CaAuBi (F-43m), (110) surface, 4.8 Å film; hybrid DFT (HSE06) (remark: doubtful: it includes the strain energy of another functional's geometry); surface energy per unit area: 0.63 J/m^2
Sr₂In₃ (Fdd2), Vac_In⁰ defect (10-fold site), 30-atom cell, In-rich; optB88-vdW (remark: doubtful: it includes the strain energy of another functional's geometry); E_f: 0.96 eV
ordered In₀.₅Ga₀.₅N (Pc), Vac_Ga⁰ defect (site 1 of 2), 32-atom cell; DFT (LDA); computed energy separation between the highest filled and lowest empty states: 0.000 eV
Nb5Ir4Rh (P4/mmm), Pd substituting for Rh, 1 in 4; r2SCAN+SOC; DOS near E_F (about ±0.4 eV): 0.800 states/eV per atom
ThPo₂Br₂(001) slab (C2/m), 6.7 Å film; HSEsol; computed bandgap: 1.51 eV
SrAuAs(110) slab (I4₁md), 7.7 Å film; DFT (PBEsol); computed bandgap: 0.29 eV
Cs₂MgSnTe₄(100) slab (I-42m), 9.0 Å film; hybrid DFT (HSE06); computed direct band gap: 2.430 eV
Ti₃NbN (R-3m), vanadium substitutional on niobium, 1 in 7; DFT (r2SCAN); a-axis length: 5.880 Å; lattice parameter c: 7.200 Å; mean distance between the dopant and its 12 nearest neighbours: 2.905 Å; relative change in volume per atom: -0.700 %
ordered LaP₀.₂Sb₀.₈(100) slab (I4/mmm), 9.0 Å film; DFT (PBEsol); surface energy per unit area: 1.01 J/m^2
ordered Ba₃Mo₀.₅W₀.₅O₆ (R-3); DFT (PBEsol); static dielectric constant: 18.3
WSnS₄ (C2/m); DFT (LDA); DOS near E_F (about ±0.4 eV): 0.416 states/eV per atom
Nb₅Cr₄Fe(101) slab (P4/mmm), 9.0 Å film; hybrid DFT (HSE06); total magnetic moment per atom: 0.78 μ_B/atom
NpSb2 (Cmce); hybrid DFT (HSE06); DOS near E_F (about ±0.4 eV): 0.326 states/eV per atom; spin polarisation near the Fermi level: 26.19 %; largest atomic spin magnetic moment: 3.692 μ_B [experimental value: ordered moment 1.9 μB (LaSb2 type, for Np)]
CsLuTe₂ (R-3m), Vac_Cs⁰ defect, 28-atom cell, from the pure elements; r2SCAN+D4 (remark: doubtful); E_f: 2.62 eV
LaInO3 (P21/m), neutral O vacancy (site 3 of 3), 30-atom cell; DFT (r2SCAN); displacement d_max of the most displaced host atom: 0.645 Å
α-Zn3P2 (P42/nmc); MVS; computed widest DOS gap near the Fermi level E_F: 1.206 eV; computed energy separation between the highest filled and lowest empty states: 1.206 eV [experimental value: band gap 1.5 eV]
MgAl2Te4 (Ama2); hybrid DFT (HSE06); computed bandgap: 1.75 eV
W2Mo4C5Si (P3m1), V substituting for W (6-fold site), 16.7% V; DFT (LDA); DOS near E_F (about ±0.4 eV): 0.376 states/eV per atom
MgPb₂SSe₂ (P3m1), Pb_S⁰ defect, 24-atom cell; r2SCAN+rVV10 (remark: doubtful: the moment doesn't fit the electron count, so bands are partly filled on this k-mesh); total magnetization of the cell: 1.889 μ_B; largest atomic spin magnetic moment: 0.675 μ_B
HfTi₄N (P-1), Fe_Ti defect (14-fold site), 1 in 24; DFT (PBEsol); DOS near E_F (about ±0.4 eV): 0.979 states/eV per atom; spin polarisation near the Fermi level: -0.08 %
Be₁₂Mo (I4/mmm), Be_Mo⁰ defect, 52-atom cell; DFT (r2SCAN); DOS near E_F (about ±0.4 eV): 0.147 states/eV per atom
K₂MgC₂O₆ (R-3m), Vac_C⁰ defect, 44-atom cell; r2SCAN+D4; computed widest DOS gap near the Fermi level E_F: 2.491 eV; computed energy separation between the highest filled and lowest empty states: 0.000 eV
Cu₂Ge (P4/nmm), Geᵢ⁰ defect, 24-atom cell; r2SCAN+D3(BJ)-ATM; DOS near E_F (about ±0.4 eV): 0.278 states/eV per atom
Cu₂NiAsS₄ (I-42m), Ag_Cu defect, 1 in 8; hybrid DFT (HSE06); DOS near E_F (about ±0.4 eV): 0.332 states/eV per atom
BaV3O8 (P21/m), Sr substituting for Ba, 1 in 4; r2SCAN+rVV10; computed widest DOS gap near the Fermi level E_F: 1.491 eV; computed energy separation between the highest filled and lowest empty states: 0.976 eV
ordered Zr₀.₅Ti₂.₅Co₂Si₃ (Amm2); BEEF-vdW; DOS near E_F (about ±0.4 eV): 0.799 states/eV per atom
gadolinium stannate (Fd-3m), Cl_O defect (next to 4 Gd), 1 in 28; DFT (PBEsol) (remark: doubtful); total magnetization of the cell: 55.11 μ_B; largest atomic spin magnetic moment: 6.796 μ_B
Sc₃Zr₃FeBi₂ (P-62m), Sc_Zr⁰ defect, 27-atom cell; DFT (r2SCAN) (remark: doubtful: the cells may differ in a second way, such as a distortion that only some of them made, so their differences needn't come from the stated change); DOS near E_F (about ±0.4 eV): 0.913 states/eV per atom
Ti₄IrCu, thin film exposing the (110) face, about 8 Å thick, with Li for the outermost Cu; hybrid DFT (HSE06); DOS near E_F (about ±0.2 eV): 0.556 states/eV per atom; spin polarisation near the Fermi level: 3.12 %; largest atomic spin magnetic moment: 1.189 μ_B
Ti₃Zn₃N (Fd-3m), Sn_Ti defect, 1 in 12; GAM; DOS near E_F (about ±0.4 eV): 0.665 states/eV per atom
CoRu₃Ni₂Ga₆ (I4mm); DFT (PBEsol); formation energy from the elements: -0.36 eV atom⁻¹
ErPdCu₄ (F-43m), Pt_Pd defect, 1 in 4; DFT (PBEsol); a-axis length: 6.950 Å; mean distance between the dopant and its 16 nearest neighbours: 2.908 Å; relative change in volume per atom: -0.155 %